Relaxed structures from a DFT study of Fe on In's site at the In core of the 30° Shockley partial in InP (F-43m)

They can include metastable forms and reference structures, such as a clean host or a free molecule. Learned potentials proposed many of the starting structures, and made any amorphous part.

The defect in the dipole's cell (FeIn287P288, charge -1, net moment 4 μB), relaxed in r2SCAN:
576
Lattice="22.3452 -20.4671 0.9988 21.172 20.4671 -0.9253 0 0 16.707" pbc="T T T"
P 13.005 9.803 -0.412
In 27.55 7.215 -0.254
P 27.512 9.774 -0.255
In 29.908 10.639 -0.339
In 15.428 10.665 -0.287
P 15.452 13.226 -0.277
P 17.893 6.393 -0.228
P 25.142 6.372 -0.195
In 20.313 7.231 -0.192
P 20.282 9.785 -0.207
In 22.695 10.631 -0.201
P 22.696 13.187 -0.161
In 25.101 14.036 -0.196
In 17.879 14.057 -0.175
In 25.221 3.816 -0.135
P 17.951 16.612 -0.089
P 25.127 16.592 -0.111
In 20.371 17.471 -0.058
In 15.859 0.446 0.034
In 22.944 0.413 0.022
P 13.522 -0.478 0.141
In 28.019 -2.982 0.221
In 13.547 -3.034 0.295
P 32.985 -3.736 0.362
In 11.175 -6.569 0.487
In 32.958 -6.309 0.47
P 11.225 -4.052 0.497
P 8.736 -7.284 0.623
In 6.343 -3.005 0.742
In 35.45 -2.935 0.783
P 6.393 -0.441 0.875
In 4.057 0.47 0.997
P 42.955 -0.437 1.101
In 40.553 0.421 1.159
P 4.407 3.005 1.249
P 35.626 -0.399 1.271
In 6.858 3.838 1.307
P 6.922 6.393 1.421
In 35.927 3.877 1.518
P 9.976 -0.636 1.634
P 35.968 6.433 1.562
In 9.36 7.215 1.615
P 11.892 2.926 1.718
P 33.521 3.121 1.694
In 31.147 7.281 1.705
P 31.13 9.83 1.733
In 11.797 10.686 1.66
In 14.302 3.834 1.843
P 14.243 6.39 1.761
P 28.762 6.382 1.828
In 16.666 7.244 1.847
P 16.647 9.801 1.814
In 26.31 10.626 1.841
In 28.832 3.819 1.887
P 21.523 6.378 1.904
In 23.936 7.223 1.894
P 23.902 9.78 1.884
In 19.069 10.641 1.879
P 19.086 13.198 1.916
P 26.303 13.183 1.878
In 21.499 14.049 1.936
P 31.266 -0.456 1.98
P 19.183 2.978 1.953
P 26.429 2.967 1.957
In 21.598 3.823 1.968
P 21.558 16.607 2.029
In 23.968 17.469 2.003
P 24.178 -0.442 2.108
In 12.244 0.414 2.144
In 19.348 0.429 2.133
In 26.583 0.411 2.069
P 16.946 -0.425 2.185
P 19.528 -17.484 2.301
In 21.931 -16.621 2.252
P 22.005 -14.061 2.338
In 24.42 -13.209 2.342
In 21.998 -6.391 2.338
P 21.933 -3.835 2.261
In 17.103 -2.979 2.3
In 24.351 -2.993 2.266
In 33.518 0.647 2.326
In 17.198 -13.197 2.4
P 17.202 -10.64 2.429
P 24.446 -10.65 2.372
In 19.61 -9.794 2.377
In 26.868 -9.803 2.415
P 19.584 -7.237 2.359
P 26.859 -7.245 2.383
In 14.752 -6.405 2.45
P 14.708 -3.847 2.41
P 29.24 -3.836 2.353
In 31.668 -2.955 2.386
In 29.285 -6.392 2.454
In 9.96 -3.102 2.48
P 31.729 -10.679 2.558
In 12.374 -9.822 2.57
P 12.356 -7.27 2.612
P 34.165 -7.21 2.594
In 7.53 -6.436 2.72
In 36.601 -6.382 2.816
P 7.557 -3.884 2.78
In 7.823 0.432 2.806
P 36.653 -3.826 2.904
In 39.1 -3.011 3.015
P 2.971 -0.438 3.103
P 39.373 -0.461 3.239
In 0.578 0.435 3.162
In 36.979 0.366 3.34
P 8.134 2.932 3.379
P 37.098 2.955 3.574
In 10.591 3.732 3.745
P 10.584 6.314 3.727
In 34.774 7.263 3.668
In 32.382 3.979 3.808
P 32.344 6.511 3.798
In 13.001 7.223 3.833
P 13.005 9.793 3.77
In 29.925 10.654 3.834
P 17.884 6.382 3.948
In 27.558 7.232 3.918
P 27.523 9.791 3.92
In 15.43 10.648 3.899
P 15.451 13.208 3.922
P 15.525 2.975 3.969
P 30.036 2.964 3.965
In 17.953 3.825 4.025
In 25.221 3.82 4.037
P 25.151 6.378 3.979
In 20.306 7.228 3.986
P 20.282 9.785 3.969
In 22.696 10.636 3.975
P 22.71 13.196 4.014
In 17.876 14.047 4.01
In 25.119 14.052 3.981
In 30.129 0.381 4.109
P 22.816 2.97 4.064
P 17.938 16.602 4.117
P 25.183 16.615 4.065
In 20.355 17.464 4.13
P 27.735 -0.453 4.197
P 20.583 -0.436 4.207
In 15.66 0.43 4.236
In 22.98 0.418 4.188
P 23.129 -17.474 4.34
In 25.547 -16.611 4.344
In 20.724 -2.988 4.345
In 18.315 -16.633 4.399
P 25.628 -14.054 4.436
In 20.794 -13.21 4.432
P 23.209 -7.241 4.435
P 18.32 -3.839 4.38
P 25.568 -3.845 4.376
In 27.993 -2.996 4.417
P 13.221 -0.433 4.37
P 18.388 -14.066 4.476
In 28.053 -13.205 4.501
P 20.813 -10.649 4.464
P 28.092 -10.643 4.516
In 16.001 -9.802 4.529
In 23.227 -9.799 4.457
P 15.975 -7.248 4.521
In 18.378 -6.394 4.45
In 25.631 -6.4 4.46
P 32.991 -3.726 4.546
In 13.475 -2.985 4.477
P 13.602 -10.658 4.625
In 30.521 -9.789 4.627
P 30.536 -7.218 4.565
In 11.113 -6.361 4.674
In 32.959 -6.307 4.656
P 11.057 -3.768 4.691
P 8.731 -7.257 4.799
In 6.427 -2.998 4.91
In 35.462 -2.969 5.02
P 6.736 -0.438 5
In 4.288 0.428 5.139
In 33.599 0.646 5.127
P 42.881 -0.443 5.294
In 40.487 0.425 5.375
P 4.443 2.983 5.415
P 35.848 -0.471 5.483
In 6.881 3.82 5.465
P 6.932 6.382 5.584
In 35.954 3.886 5.682
P 35.977 6.439 5.745
In 9.364 7.213 5.785
In 11.796 10.685 5.839
P 11.84 2.89 5.926
P 33.566 3.099 5.866
P 14.228 6.365 5.945
In 31.141 7.292 5.905
P 31.127 9.838 5.915
In 14.272 3.802 6.033
In 28.819 3.825 6.034
P 28.757 6.387 6.002
In 16.655 7.226 6.025
P 16.644 9.785 5.997
In 26.308 10.62 6.017
P 19.189 2.978 6.126
P 26.419 2.968 6.132
In 21.603 3.823 6.143
P 21.525 6.378 6.078
In 23.938 7.221 6.067
P 23.9 9.777 6.06
In 19.066 10.633 6.056
P 19.088 13.19 6.094
P 26.296 13.175 6.06
In 21.501 14.047 6.109
P 31.474 -0.385 6.185
P 21.561 16.606 6.203
In 23.971 17.477 6.164
P 16.968 -0.435 6.281
P 24.151 -0.445 6.302
In 19.364 0.428 6.268
In 26.546 0.412 6.275
In 21.918 -16.618 6.433
P 21.928 -3.838 6.449
P 19.51 -17.481 6.48
P 21.999 -14.058 6.516
In 24.412 -13.198 6.521
P 24.446 -10.64 6.549
P 19.582 -7.236 6.544
In 21.995 -6.393 6.521
P 14.709 -3.857 6.536
P 29.266 -3.813 6.529
In 17.102 -2.987 6.455
In 24.344 -2.996 6.452
In 17.206 -13.194 6.579
P 17.203 -10.637 6.615
In 19.611 -9.793 6.559
In 26.87 -9.793 6.596
P 26.868 -7.234 6.56
In 14.757 -6.413 6.607
In 29.296 -6.374 6.636
In 31.697 -2.91 6.586
In 12.102 0.406 6.565
P 31.729 -10.682 6.734
In 12.375 -9.83 6.707
P 12.359 -7.278 6.701
P 34.16 -7.213 6.776
In 7.524 -6.453 6.909
In 9.924 -3.101 6.919
In 36.596 -6.393 7.017
P 7.525 -3.904 7
P 36.635 -3.841 7.141
In 39.073 -3 7.216
P 3.002 -0.427 7.193
In 7.679 0.449 7.233
In 0.601 0.433 7.284
P 39.31 -0.445 7.464
In 36.914 0.441 7.619
P 8.089 2.968 7.581
P 9.931 -0.627 7.744
P 37.098 3.002 7.768
In 34.764 7.271 7.847
In 10.56 3.751 7.942
P 10.575 6.328 7.907
P 13.003 9.797 7.949
In 32.37 3.894 7.96
P 32.353 6.452 7.965
In 12.996 7.228 8.01
In 29.908 10.638 8.016
P 15.554 2.979 8.142
P 30.002 2.995 8.132
P 17.892 6.392 8.126
In 27.55 7.216 8.099
P 20.281 9.785 8.147
P 27.512 9.774 8.099
In 15.43 10.647 8.081
P 15.457 13.203 8.111
In 30.195 0.444 8.226
P 22.811 2.967 8.244
In 17.968 3.841 8.197
In 25.22 3.816 8.219
P 25.142 6.373 8.158
In 20.312 7.231 8.161
In 22.695 10.63 8.152
P 22.696 13.187 8.193
In 25.1 14.035 8.158
In 17.878 14.05 8.185
P 25.127 16.591 8.243
P 27.792 -0.435 8.346
P 17.936 16.605 8.301
In 20.36 17.468 8.31
P 20.535 -0.431 8.393
In 15.859 0.445 8.388
In 22.943 0.413 8.377
P 23.135 -17.476 8.507
In 25.555 -16.614 8.503
In 20.704 -2.984 8.524
P 13.521 -0.478 8.494
In 18.326 -16.626 8.589
P 25.631 -14.056 8.601
In 20.797 -13.207 8.613
P 20.819 -10.647 8.642
In 23.232 -9.797 8.637
P 23.217 -7.239 8.612
In 18.363 -6.39 8.63
In 25.638 -6.392 8.637
P 18.295 -3.832 8.56
P 25.585 -3.835 8.552
In 13.547 -3.034 8.649
In 28.013 -2.981 8.594
P 18.392 -14.062 8.658
In 28.059 -13.218 8.668
P 28.092 -10.654 8.69
In 15.984 -9.798 8.708
P 15.955 -7.239 8.702
P 30.531 -7.224 8.744
P 32.982 -3.735 8.735
P 13.575 -10.635 8.804
In 30.519 -9.793 8.804
In 11.175 -6.569 8.841
In 32.955 -6.31 8.843
P 11.225 -4.052 8.85
P 8.736 -7.285 8.977
In 6.342 -3.005 9.095
P 6.392 -0.441 9.229
In 35.436 -2.953 9.265
In 4.056 0.47 9.351
P 42.955 -0.44 9.459
In 40.552 0.414 9.534
P 35.632 -0.407 9.648
P 4.406 3.005 9.602
In 6.857 3.838 9.661
P 6.922 6.393 9.775
In 35.93 3.866 9.889
P 35.97 6.425 9.918
P 9.975 -0.637 9.987
P 33.523 3.116 10.049
In 9.36 7.216 9.97
In 11.795 10.695 10.019
P 11.892 2.925 10.072
P 14.243 6.388 10.117
In 31.149 7.277 10.063
P 31.13 9.827 10.088
In 14.302 3.833 10.197
In 28.831 3.821 10.243
P 28.762 6.384 10.182
In 16.667 7.239 10.205
In 23.936 7.223 10.247
P 16.65 9.794 10.179
P 23.901 9.78 10.237
In 19.069 10.64 10.234
In 26.31 10.625 10.194
P 26.303 13.183 10.231
P 31.279 -0.471 10.34
P 19.182 2.978 10.307
P 26.428 2.967 10.311
In 21.597 3.823 10.322
P 21.523 6.378 10.257
P 19.086 13.195 10.275
In 21.498 14.047 10.291
In 26.584 0.411 10.427
P 21.56 16.604 10.386
In 23.968 17.469 10.357
P 16.946 -0.425 10.538
P 24.178 -0.441 10.462
In 12.244 0.414 10.497
In 19.347 0.429 10.487
In 21.928 -16.623 10.609
P 21.931 -3.836 10.616
In 24.348 -2.993 10.623
P 19.524 -17.489 10.66
P 22.004 -14.063 10.692
In 24.418 -13.21 10.697
P 24.446 -10.65 10.726
In 19.609 -9.795 10.732
P 19.584 -7.238 10.713
P 26.859 -7.245 10.736
In 21.997 -6.392 10.693
P 29.254 -3.832 10.709
In 17.102 -2.979 10.653
In 33.524 0.646 10.704
In 17.197 -13.2 10.757
P 17.201 -10.642 10.783
In 26.867 -9.802 10.77
In 14.751 -6.405 10.803
In 29.285 -6.386 10.815
P 14.708 -3.847 10.763
In 9.961 -3.102 10.833
In 31.701 -2.972 10.808
P 31.729 -10.679 10.913
In 12.374 -9.823 10.923
P 12.356 -7.27 10.965
P 34.166 -7.207 10.954
In 7.53 -6.437 11.073
P 7.558 -3.884 11.133
In 36.594 -6.338 11.183
In 7.823 0.433 11.159
P 36.567 -3.802 11.412
In 39.026 -3.027 11.399
P 2.972 -0.438 11.458
In 0.578 0.433 11.519
P 39.363 -0.474 11.6
P 8.135 2.933 11.732
In 36.956 0.319 11.762
P 37.094 2.93 11.941
In 34.773 7.263 12.02
In 10.592 3.733 12.099
P 10.585 6.315 12.081
P 13.005 9.796 12.124
In 32.387 3.965 12.17
P 32.346 6.501 12.154
In 13.001 7.227 12.186
In 29.925 10.654 12.187
P 15.525 2.974 12.323
P 30.035 2.963 12.319
P 17.886 6.379 12.305
P 25.151 6.378 12.333
In 20.306 7.227 12.34
In 27.557 7.233 12.272
P 20.284 9.784 12.323
P 27.523 9.791 12.274
In 22.697 10.635 12.329
In 15.427 10.661 12.256
P 15.446 13.214 12.279
In 25.12 14.052 12.334
P 22.815 2.971 12.417
In 17.953 3.823 12.38
In 25.221 3.82 12.391
P 22.712 13.195 12.368
In 17.867 14.052 12.365
P 25.187 16.615 12.416
In 22.979 0.418 12.542
In 30.139 0.381 12.458
P 17.933 16.604 12.472
In 20.345 17.463 12.481
P 27.741 -0.454 12.55
P 20.582 -0.436 12.56
In 15.66 0.429 12.59
P 23.13 -17.475 12.694
In 25.547 -16.61 12.697
P 18.319 -3.839 12.734
P 25.571 -3.844 12.73
In 20.723 -2.988 12.699
P 13.22 -0.433 12.723
In 18.304 -16.643 12.759
P 18.386 -14.074 12.831
P 25.63 -14.053 12.789
In 20.791 -13.214 12.787
P 20.812 -10.651 12.818
In 23.227 -9.8 12.811
P 23.209 -7.242 12.789
In 18.378 -6.395 12.804
In 25.632 -6.4 12.814
In 13.475 -2.985 12.831
In 28 -2.999 12.769
In 28.054 -13.201 12.855
P 28.097 -10.64 12.869
In 16 -9.802 12.882
P 15.975 -7.248 12.874
P 30.551 -7.207 12.914
P 33.137 -3.676 12.889
P 13.6 -10.658 12.978
In 30.526 -9.776 12.98
In 11.113 -6.361 13.027
In 32.969 -6.242 13.003
P 11.057 -3.768 13.044
P 8.731 -7.257 13.152
In 6.429 -2.998 13.263
Fe 35.451 -2.954 13.362
P 6.738 -0.438 13.353
In 4.29 0.429 13.493
In 33.643 0.607 13.507
P 42.879 -0.444 13.649
In 40.48 0.414 13.731
P 4.445 2.984 13.768
In 6.882 3.822 13.818
P 35.832 -0.627 13.856
P 6.935 6.384 13.937
In 35.952 3.893 14.033
P 35.975 6.445 14.097
In 9.366 7.219 14.137
P 33.573 3.079 14.223
In 11.798 10.704 14.186
P 11.84 2.89 14.279
P 14.229 6.366 14.297
In 31.141 7.291 14.256
P 16.646 9.786 14.348
P 31.127 9.837 14.268
In 14.273 3.803 14.386
In 28.819 3.825 14.386
P 21.526 6.377 14.432
P 28.757 6.388 14.355
In 16.656 7.228 14.38
In 23.938 7.221 14.421
P 23.901 9.777 14.414
In 19.067 10.635 14.409
In 26.309 10.62 14.371
P 19.09 13.19 14.445
P 26.297 13.175 14.414
P 31.48 -0.388 14.529
P 19.19 2.978 14.481
P 26.419 2.968 14.485
In 21.604 3.822 14.497
In 21.501 14.047 14.461
P 21.568 16.605 14.547
In 23.975 17.478 14.514
P 16.968 -0.435 14.635
In 19.364 0.427 14.622
In 26.547 0.411 14.622
P 24.152 -0.445 14.654
P 19.512 -17.488 14.833
In 21.916 -16.619 14.786
P 21.928 -3.837 14.802
In 17.102 -2.987 14.809
In 24.345 -2.996 14.804
P 22 -14.058 14.869
In 17.205 -13.193 14.931
In 24.412 -13.198 14.874
P 24.448 -10.64 14.902
In 19.611 -9.793 14.912
In 26.872 -9.791 14.948
P 19.582 -7.236 14.897
P 26.873 -7.232 14.912
In 21.995 -6.393 14.874
P 14.709 -3.856 14.89
P 29.291 -3.808 14.871
In 31.744 -2.921 14.877
In 12.102 0.407 14.919
P 17.203 -10.636 14.968
In 14.757 -6.413 14.961
In 29.302 -6.369 14.978
P 31.734 -10.676 15.085
In 12.374 -9.828 15.059
P 12.359 -7.277 15.054
P 34.166 -7.198 15.114
In 7.524 -6.452 15.262
In 36.583 -6.306 15.341
P 36.579 -3.752 15.331
In 9.924 -3.101 15.273
P 7.526 -3.904 15.354
P 3.004 -0.426 15.546
In 39.022 -3 15.552
In 0.604 0.434 15.633
In 7.68 0.45 15.586
P 39.291 -0.441 15.816
In 36.881 0.447 15.909
P 8.091 2.969 15.935
P 9.931 -0.627 16.098
P 37.096 3.003 16.115
In 34.761 7.277 16.198
In 10.561 3.754 16.295
In 32.373 3.893 16.305
P 10.576 6.331 16.259
P 32.353 6.452 16.317
In 12.997 7.233 16.361
P 15.555 2.979 16.496
P 30.004 2.994 16.483
In 30.192 0.442 16.557
P 22.812 2.967 16.598
In 17.968 3.842 16.551
P 20.536 -0.431 16.746
P 27.791 -0.436 16.695
P 23.138 -17.475 16.858
In 18.324 -16.627 16.936
In 25.557 -16.613 16.855
P 18.296 -3.831 16.914
P 25.589 -3.835 16.902
In 20.705 -2.984 16.877
P 18.392 -14.062 17.009
P 25.632 -14.055 16.954
In 20.797 -13.207 16.966
In 28.06 -13.217 17.02
P 28.094 -10.653 17.043
P 20.819 -10.646 16.995
In 23.233 -9.796 16.989
P 23.219 -7.238 16.965
In 18.364 -6.389 16.983
In 25.64 -6.392 16.987
In 15.984 -9.796 17.061
P 15.955 -7.238 17.056
P 30.534 -7.222 17.092
P 13.574 -10.63 17.157
In 30.521 -9.792 17.153
